DFT results

DFT (PBEsol) predicts that hexagonal La$_{2}$O$_{3}$ in P$\bar{3}$m1, No. 164 ((10$\bar{1}$0) in-plane biaxial strain of -0.75%) has a static k value of 25.6. In experiments on unstrained La2O3 (P-3m1), the static permittivity is 30 (approximate).